DFT results

Formula; Symmetry; Method; Result
Ge₂TeCl₃; P3m1; r²SCAN+rVV10; atomic volume 26.3 Å³ per atom
In4Al; I4/m; r²SCAN+rVV10; net magnetization 0.00 μ_B/atom
TlScSe2; P63/mmc; HSE06; atomic volume 26.2 Å³ per atom
Ag₃CuZnBeSi₂Se₇S; P1; HSE06; calculated E_gap 2.36 eV